First-principles data

compound  space group  system  functional  volume [Å³/atom]
lithium zinc tin hydride (Li$_2$ZnSnH$_8$)  #2  external pressure of 5 GPa  DFT (PBEsol)  8.4